Within r2SCAN+rVV10, Mg-doped tetragonal (P42/nmc) HfO₂ with Mg on 6.25% of cation sites and compensating vacancies on 3.12% of O sites (clamped to the polar phase's (001) plane at -2% biaxial strain, in its own lowest orientation, one quasi-random Hf30Mg2O62 cell) (remark: the tetragonal cell is distorted, and is tetragonal only on average) is found to have a mean Born effective charge of Mg of 2.24 e, a mean Born effective charge of Hf of 5.16 e and a mean Born effective charge of O of -2.57 e.

Pca2₁ HfO₂ with Mg on 3.12% and W on 3.12% of the cation sites (stress-free, one quasi-random Hf30MgWO64 cell) was studied in r2SCAN+rVV10, where its mean Born effective charge of Mg equals 2.41 e, its mean Born effective charge of Hf equals 5.21 e, its mean Born effective charge of W equals 6.69 e and its mean Born effective charge of O equals -2.58 e.